First-principles data

Formula	Method	Remark	Result
Fd-3m LaRh2(110)/F-43m AlP(110)	r²SCAN+rVV10	this method failed a lab check: work of separation	W_sep 2.44 J m⁻²
Im-3m Nb(110)/Pnma YAlO3(001)	r²SCAN+rVV10	-	shortest film–substrate distance 2.04 Å; dipole-induced potential shift at the interface 1.79 eV
P-6m2 MoP(10-11)/Imma Zn2SnO4(100) [spinel (110)]	r²SCAN+rVV10	this method failed a lab check: work of separation	W_sep 2.17 J m⁻²
film of I-42d ZnSiAs2(100) on F-43m ZnSe(100), lattice match 2	r²SCAN+rVV10	not checked against measurements	band offset VBM(film) − VBM(substrate) 0.35 eV; band offset CBM(film) − CBM(substrate) -0.09 eV
junction between Sr0.5Pb0.5Zr0.5Hf0.5O3 and LaY0.5Al0.5O3 (substrate: LaY0.5Al0.5O3(001))	a dielectric-dependent hybrid + spin-orbit coupling	this method failed a lab check: barrier for electrons	band offset CBM(second layer) − CBM(first layer) 1.992 eV
Fm-3m Al(111)/Pnma SrCaGe(001)	r²SCAN+rVV10	this method failed a lab check: work of separation	W_sep 1.22 J m⁻²
film of crystalline NbTa on HfO2, interfacial oxygen 7 nm⁻²	DFT (r2SCAN)	a learned potential made the glass	work function Φ of the detached electrode 4.962 eV; unrelaxed W_sep 2.336 J m⁻²
Fd-3m MgAl2O4(100) on I4/mmm Ba3In2O6(001)	r²SCAN+rVV10 with HSE06 band edges	-	band offset VBM(film) − VBM(substrate) -2.12 eV; band offset CBM(film) − CBM(substrate) 3.04 eV
P-6m2 NbN(10-11)/Pnma Sr2Sn(001) interface	r²SCAN+rVV10 with HSE06 band edges	this method failed a lab check: a barrier's change between two metals on one substrate	n-type SBH 0.57 eV; p-type SBH -0.04 eV
P42/nmc HfO2(100) on P63/mmc Mg3BN3(10-10)	r²SCAN+rVV10	-	W_sep 2.00 J m⁻²; shortest film–substrate distance 1.98 Å; dipole-induced potential shift at the interface 0.78 eV
junction between Ge0.96875Si0.03125 and Al0.625Ga0.375P0.75Sb0.25 (substrate: ZnS0.625Te0.375(110))	HSE06 + spin-orbit coupling	this method failed a lab check: barrier for electrons	band offset CBM(second layer) − CBM(first layer) 0.044 eV
P21/m HfS3(001) on P63mc AlN(11-20)	r²SCAN+rVV10	-	W_sep 0.39 J m⁻²; shortest film–substrate distance 2.79 Å; dipole-induced potential shift at the interface -0.68 eV
Fm-3m Cu(111)/Fm-3m LaP(100)	r²SCAN+rVV10	this method failed a lab check: work of separation	W_sep 1.76 J m⁻²
Pm-3m TiRe(100)/Fm-3m HoTe(100)	r²SCAN+rVV10	-	W_sep 3.01 J m⁻²; shortest film–substrate distance 2.77 Å; contact potential difference (CPD) 1.34 eV
Ni3Sn4 on top of Ge(110)	r²SCAN with HSE06 band edges	this method failed its lab check	n-type SBH 0.66 eV; p-type SBH -0.01 eV
P4/mmm CoPt(001)/P21/c Ca3WO6(010)	r²SCAN+rVV10	this method failed a lab check: work of separation	W_sep 1.70 J m⁻²